When the reaction Cu(acac)2(g) + 4 Al(CH3)3(g) → CuAl2(s) + 2 Al(acac)(CH3)2(g) + 8/3 CH3CCH(g) + 20/3 H2(g) (acac: acetylacetonate) is calculated with ωB97M-V with measured sublimation enthalpies and rev-vdW-DF2's formation energy of the solid (remark: this method missed its lab check), the reaction enthalpy at 298 K is 1.70 eV.

We ran r2SCAN molecular dynamics on the recoil ejection of NH4 from the surface of rearranged form of amorphous Si3N4 with NH2 and NH, then modified (added HCl: 5.2 per nm²) (kick along the outward normal to the group NH4 as a whole, which has no covalent bonds to the surface and whose N lies 1.01 Å below the highest atom, 1.16 nm² cell at 0 K, one trajectory after a recoil of 5.975 eV) (remark: a learned potential made the glass) and found that its largest slab-atom displacement at the moment the ejected NH4 comes clear is 0.14 angstrom.